First-principles data

compound; space group; method; remark; result
Rb6Cl2I3Br; C2; GGA-PBEsol; -; "direction-averaged hole mass m_h (harmonic mean) 1.353 m₀; modulus of rigidity (Hill average) 6.32 GPa; aggregate Young's modulus Y (VRH) 16.24 GPa; ω_max(Γ) of the simulation cell 117.3 cm^-1; energy of mixing ΔE_mix (reference states: Rb3ClBr2 and Rb3ClI2, both in space group Immm) 3.127 meV per atom; Hill-averaged Poisson ratio 0.285"
Zn2GeSiSb4; I-4; r²SCAN; -; direction-averaged hole mass m_h (harmonic mean) 0.083 m₀
Bi2As3P3S12; Pm; LDA; -; direction-averaged hole mass m_h (harmonic mean) 1.318 m₀
InTlBr3; R3; r²SCAN; -; "direction-averaged hole mass m_h (harmonic mean) 1.006 m₀; modulus of rigidity (Hill average) 3.78 GPa; aggregate Young's modulus Y (VRH) 10.46 GPa; elastic stiffness coefficient c11 25.00 GPa; elastic stiffness coefficient c12 18.49 GPa; elastic stiffness coefficient c13 13.73 GPa"
HgNa2SiSe4; I-42m; r2SCAN+D3(BJ)-ATM; -; "direction-averaged hole mass m_h (harmonic mean) 1.113 m₀; ω_max(Γ) of the simulation cell 436.0 cm^-1"
CrPb2SbO6; C2/m; HSE06; -; "direction-averaged hole mass m_h (harmonic mean) 1.280 m₀; largest local spin magnetic moment μ_spin 2.607 Bohr magnetons"
Ca3BrCl5; Amm2; HSE06; doubtful; direction-averaged hole mass m_h (harmonic mean) 2.362 m₀
MgBe3S3Se; P3m1; r2SCAN+SOC; -; direction-averaged hole mass m_h (harmonic mean) 0.577 m₀
CsCP; R3m; HSE06; doubtful; direction-averaged hole mass m_h (harmonic mean) 2.009 m₀
WMoO4; R3m; LDA; -; direction-averaged hole mass m_h (harmonic mean) 0.442 m₀
GaSi2HS; P3m1; r2SCAN+rVV10; doubtful; direction-averaged hole mass m_h (harmonic mean) 0.295 m₀
ZnHgGe2O6; R3; GGA-PBEsol; -; "direction-averaged hole mass m_h (harmonic mean) 1.547 m₀; modulus of rigidity (Hill average) 96.63 GPa; aggregate Young's modulus Y (VRH) 248.0 GPa; elastic stiffness coefficient c11 363.9 GPa; elastic stiffness coefficient c12 148.8 GPa"
NbTaN2; Pmm2; GGA-PBEsol; doubtful; direction-averaged hole mass m_h (harmonic mean) 0.174 m₀
ZnSnPAs; I212121; GGA-PBEsol; -; "direction-averaged hole mass m_h (harmonic mean) 0.071 m₀; modulus of rigidity (Hill average) 36.36 GPa; aggregate Young's modulus Y (VRH) 92.33 GPa; Hill-averaged Poisson ratio 0.270; polycrystalline P-wave velocity 4.754 km/s"
Ba2Au2Na2TeSe3; P1; r²SCAN; doubtful; direction-averaged hole mass m_h (harmonic mean) 0.708 m₀
Be5STe4; Imm2; r²SCAN; -; direction-averaged hole mass m_h (harmonic mean) 0.350 m₀